Be8Cd8Ge16AsP31 (P1, triclinic) | r2SCANh | energy of formation -0.2 eV/atom
Mg24GaAl15N32 (P1, triclinic) | r2SCANh | energy of formation -1.1 eV/atom
Ru3Pt (Pm-3m, cubic) | DFT-r2SCAN | energy of formation 0.1 eV/atom
TmZn2 (Imma, orthorhombic) | DFT-r2SCAN | energy of formation -0.5 eV/atom